DFT results

According to N12, rhombohedral PbBaFr2F6 (R3) has a theoretical band gap of 4.97 eV. At the HSEsol level, triclinic AlGaHgSeTe3 (P1) shows a theoretical band gap of 1.90 eV.